First-principles data

formula, space group, theory, remark, calculated band gap [eV]
BiMg3Al5Te9, Pm, hybrid DFT (HSE06), -, 1.29
Cs10Si4Te3, R3m, G0W0 with spin-orbit coupling, -, 2.35
MgZrO3, R3c, hybrid DFT (HSE06), -, 6.51
La2Y68Hf3Mo11O144, P-1, hybrid DFT (HSE06), -, 3.49
CaY2Te4, R-3m, G0W0 with spin-orbit coupling, -, 2.04
Mg2InSbN4, Pmn21, hybrid DFT (HSE06), -, 2.24
KNaSrTaO4F, P21/c, hybrid DFT (HSE06), -, 5.65
Ba2ZrSe2S2, I4/mmm, hybrid DFT (HSE06), -, 1.19
Co3TiTa2Te6, P31m, r2SCAN+rVV10, -, 0.18
RhVO4, Cmcm, hybrid DFT (HSE06), -, 2.13
Mg2Zr6N9, Cmc21, DFT (r2SCAN), -, 0.00
Y3AlO6, Cmc21, hybrid DFT (HSE06), -, 6.10
Ba3(O2)4, C2/m, DFT (r2SCAN), -, 0.42
ZrCl3, C2/m, hybrid DFT (HSE06), -, 1.27
Ca8Ga15AlO32, Pm, DFT (r2SCAN), -, 4.16
K8Sr8BiV7O32, P1, DFT (r2SCAN), -, 2.56
Pr3Tb3Al2Br6, Fmmm, hybrid DFT (HSE06), 4f levels left out, 0.00
Hf3Os2Sb2, I4/mmm, DFT (r2SCAN), -, 0.00
Ge17Se2, P21/m, hybrid DFT (HSE06), -, 0.82
Ga2AlGe3As3O18, P321, G0W0 with spin-orbit coupling, -, 3.30
Mg2ZnBeTe4, I-42m, hybrid DFT (HSE06), -, 2.80
SrPdF4, I4/mcm, hybrid DFT (HSE06), -, 3.61
KVTeO5, P21/c, hybrid DFT (HSE06), -, 4.47
LuAuO2, R-3m, DFT (r2SCAN), -, 2.72